Computed values

Calculations on the coincidence interface of Ir(111) with two sheets of graphene (commensurate 13:16 surface cells, θ = 13.9°, ε(graphene) = -0.5%, -0.5%) with rev-vdW-DF2 (remark: the same calculation in r2SCAN missed its lab check; an idealized interface) yield a work of adhesion, W_ad of 0.42 J m⁻².

Calculations on an Ta-terminated rock-salt TaN(111) barrier layer of 7 atomic planes between fcc Rh(111) leads (bottom-to-top order, 4:3:4 commensurate interface supercell (surface cells per layer), max. strain 0.1%, layer-to-layer twist of close-packed rows 30°, then 30°, top and bottom electrodes aligned) with GGA-PBEsol (remark: the same calculation in r2SCAN missed its lab check; an idealized interface) yield a W_ad between the TaN and the upper Rh of 6.15 J m⁻².

Calculations on the interface between hcp Ti(0001) and bcc Mo(110) (the lowest in energy of 3 small samples, listed from the bottom up, matched at 14:15 surface cells, strained by up to 0.7%, close-packed rows parallel, with about 25% of the atoms exchanged at random between the two interfacial planes) with RPBE (remark: the same calculation in r2SCAN missed its lab check; the mixing is imposed, and needn't be stable) yield a Mo-on-Ti work of adhesion (unmixing energy included) of 4.57 J m⁻².

With GGA-PBEsol, we obtain for the fcc Cu(111) / 3 atomic planes of N-terminated rock-salt TiN(111) / hcp Ru(0001) junction (bottom-to-top order, 13:9:12 commensurate interface supercell (surface cells per layer), max. strain 2.5%, layer-to-layer twist of close-packed rows 14°, then 30°) (remark: the same calculation in r2SCAN missed its lab check; an idealized interface) a Dupré work of adhesion W_A between TiN and the Cu beneath it of 2.40 J m⁻² and a W_ad between the TiN and the upper Ru of 5.37 J m⁻².

With r²SCAN, we obtain for the N-terminated rock-salt TiN(111) / MnP-type NiSi(010) junction (listed bottom to top, common cell with 15:4 surface unit cells, peak strain 3%, successive crystals' close-packed directions rotated 6°) (remark: this method missed its lab check; an idealized interface) a W_ad (NiSi on TiN) of 2.45 J m⁻².